DFT results

r2SCAN+rVV10 run on rhombohedral Sc2AsTe in R-3m finished: G = 53 GPa, elastic modulus (E) = 131 GPa
r2SCAN run on orthorhombic Ta8B11 in Imm2 finished: G = 230 GPa, elastic modulus (E) = 551 GPa